Compound; Method; Co-N distance to the leaving ligand in the reactant [Å]; Total Wiberg-Mayer bond order to the leaving ligand; Relaxed force constant of the bond that breaks [N/m]; Bader charge on the leaving ligand in the reactant [e]; Electronic dissociation energy to unrelaxed fragments [kJ/mol]
gas-phase reaction Co(CO)2(NO)(NMe3) → Co(CO)2(NO) + NMe3; PBE0-D3(BJ); 2.117; 0.19; 96; 0.12; 125